- cubic Ir(111) contact to cubic Cs2ZrCl6(111): r²SCAN+rVV10 with HSE06 band edges (remark: this method failed a lab check: a barrier's change between two metals on one substrate) n-type SBH 1.52 eV, p-type SBH 3.41 eV
- 1L ZrS2/NiTe2: r²SCAN+rVV10 with HSE06 band edges (remark: this method failed a lab check: a barrier's change between two contacts, against spectra) n-type SBH 0.296 eV, p-type SBH 1.69 eV
- 1L HfS2/NiSi2(111): r²SCAN+rVV10 with HSE06 band edges (remark: this method failed a lab check: a barrier's change between two contacts, against spectra) n-type SBH 0.337 eV, p-type SBH 1.72 eV
- hexagonal Nb2AlC(10-10) contact to tetragonal CaCrO4(100): r²SCAN+rVV10 with HSE06 band edges (remark: this method failed a lab check: a barrier's change between two metals on one substrate) n-type SBH 0.212 eV, p-type SBH 3.35 eV
- tetragonal CuAl2(101) contact to orthorhombic RuGa2(111), lattice match 2: r²SCAN+rVV10 with HSE06 band edges (remark: this method failed a lab check: a barrier's change between two metals on one substrate) n-type SBH 0.511 eV, p-type SBH 0.0783 eV
- CuPd(110) bonded to ZrSiO4(100): r²SCAN+rVV10 with HSE06 band edges n-type SBH 2.28 eV
- monolayer MoSSe (S side down) on NiSi2(111): r²SCAN+rVV10 with HSE06 band edges (remark: this method failed a lab check: a barrier's change between two contacts, against spectra) n-type SBH 0.326 eV, p-type SBH 1.62 eV
- K(110) bonded to SrF2(111): r²SCAN+rVV10 with HSE06 band edges n-type SBH 1.40 eV
- cubic Mo3Ge(100) contact to cubic C(100): r²SCAN+rVV10 with HSE06 band edges (remark: this method failed a lab check: a barrier's change between two metals on one substrate) n-type SBH 3.51 eV, p-type SBH 1.79 eV
- Ni(111) bonded to ZnF2(110): r²SCAN+rVV10 with HSE06 band edges n-type SBH 1.32 eV
- 1L InSe/TaSe2: r²SCAN+rVV10 with HSE06 band edges (remark: this method failed a lab check: a barrier's change between two contacts, against spectra) n-type SBH 1.40 eV, p-type SBH 1.01 eV
- hexagonal Co(0001) contact to trigonal Mg3Sb2(10-11): r²SCAN+rVV10 with HSE06 band edges (remark: this method failed a lab check: a barrier's change between two metals on one substrate) n-type SBH -0.128 eV, p-type SBH 0.645 eV
- P6/mmm ZrB2(11-20) on P4mm BaTiO3(100): r²SCAN+rVV10 with HSE06 band edges (remark: this method failed a lab check: a barrier's change between two metals on one substrate) n-type SBH 0.219 eV, p-type SBH 3.07 eV
- Pm-3m Ti3AlN(110) on P2/c ZnWO4(110): r²SCAN+rVV10 with HSE06 band edges (remark: this method failed a lab check: a barrier's change between two metals on one substrate) n-type SBH 0.469 eV, p-type SBH 3.88 eV
- cubic Mo3Si(110) contact to cubic NbFeSb(110): r²SCAN+rVV10 with HSE06 band edges (remark: this method failed a lab check: a barrier's change between two metals on one substrate) n-type SBH 0.424 eV, p-type SBH 0.832 eV
- cubic PdAs2(100) contact to tetragonal BaTiO3(210): r²SCAN+rVV10 with HSE06 band edges (remark: this method failed a lab check: a barrier's change between two metals on one substrate) n-type SBH 0.282 eV, p-type SBH 3.00 eV
- I4/mmm La2BiO2(101) on Fm-3m ZrO2(111): r²SCAN+rVV10 with HSE06 band edges (remark: this method failed a lab check: a barrier's change between two metals on one substrate) n-type SBH 0.373 eV, p-type SBH 4.62 eV
- PtSi/ZnSe(110) metal-semiconductor junction: r²SCAN with HSE06 band edges (remark: this method failed a lab check: a barrier's change between two contacts on one III–V crystal; this method failed a lab check: a barrier's change between two nitrides or other such compounds on Si or Ge) n-type SBH 1.18 eV, p-type SBH 1.11 eV
- orthorhombic Ni2Ge(001) contact to hexagonal ZnO(11-20): r²SCAN+rVV10 with HSE06 band edges (remark: this method failed a lab check: a barrier's change between two metals on one substrate) n-type SBH 0.114 eV, p-type SBH 2.41 eV
- tetragonal TiAl(101) contact to tetragonal TeO2(110), lattice match 3: r²SCAN+rVV10 with HSE06 band edges (remark: this method failed a lab check: a barrier's change between two metals on one substrate) n-type SBH 2.43 eV, p-type SBH 1.69 eV
- P-421c Pd4Se(100) on R-3 CaSnO3(10-14): r²SCAN+rVV10 with HSE06 band edges (remark: this method failed a lab check: a barrier's change between two metals on one substrate) n-type SBH 1.50 eV, p-type SBH 3.30 eV
- V3Si/BeTe(110) metal-semiconductor junction: r²SCAN with HSE06 band edges (remark: this method failed a lab check: a barrier's change between two contacts on one III–V crystal; this method failed a lab check: a barrier's change between two nitrides or other such compounds on Si or Ge) n-type SBH 1.38 eV, p-type SBH 1.03 eV
- tetragonal TiAl3(112) contact to tetragonal ZnGa2S4(100): r²SCAN+rVV10 with HSE06 band edges (remark: this method failed a lab check: a barrier's change between two metals on one substrate) n-type SBH 1.45 eV, p-type SBH 2.13 eV
- CoSi2/CdSe(0001) metal-semiconductor junction: r²SCAN with HSE06 band edges (remark: this method failed a lab check: a barrier's change between two contacts on one III–V crystal; this method failed a lab check: a barrier's change between two nitrides or other such compounds on Si or Ge) n-type SBH 0.352 eV, p-type SBH 1.06 eV
- orthorhombic PtSi(101) contact to trigonal TiS2(0001): r²SCAN+rVV10 with HSE06 band edges (remark: this method failed a lab check: a barrier's change between two metals on one substrate) n-type SBH 0.235 eV, p-type SBH 0.379 eV
- Ba/GaSb(110) metal-semiconductor junction: r²SCAN with HSE06 band edges (remark: this method failed a lab check: a barrier's change between two contacts on one III–V crystal; this method failed a lab check: a barrier's change between two nitrides or other such compounds on Si or Ge) n-type SBH 0.356 eV, p-type SBH 0.182 eV
- Al/AlGaAs2(001) metal-semiconductor junction: r²SCAN with HSE06 band edges (remark: this method failed a lab check: a barrier's change between two contacts on one III–V crystal; this method failed a lab check: a barrier's change between two nitrides or other such compounds on Si or Ge) n-type SBH 0.928 eV, p-type SBH 0.811 eV
- hexagonal MoP(0001) contact to rhombohedral NaErS2(10-14): r²SCAN+rVV10 with HSE06 band edges (remark: this method failed a lab check: a barrier's change between two metals on one substrate; 4f levels left out) n-type SBH 0.314 eV, p-type SBH 2.82 eV
- tetragonal WSi2(110) contact to cubic ZnSe(110): r²SCAN+rVV10 with HSE06 band edges (remark: this method failed a lab check: a barrier's change between two metals on one substrate) n-type SBH 0.959 eV, p-type SBH 1.38 eV
- hexagonal Tl(0001) contact to hexagonal MoTe2(0001): r²SCAN+rVV10 with HSE06 band edges (remark: this method failed a lab check: a barrier's change between two metals on one substrate) n-type SBH 0.235 eV, p-type SBH 0.973 eV
- ZrN/BeTe(001) metal-semiconductor junction: r²SCAN with HSE06 band edges (remark: this method failed a lab check: a barrier's change between two contacts on one III–V crystal; this method failed a lab check: a barrier's change between two nitrides or other such compounds on Si or Ge) n-type SBH 2.01 eV, p-type SBH 0.399 eV
- P6/mmm MgB2(0001) on R-3 CaSnO3(0001): r²SCAN+rVV10 with HSE06 band edges (remark: this method failed a lab check: a barrier's change between two metals on one substrate) n-type SBH 1.14 eV, p-type SBH 3.66 eV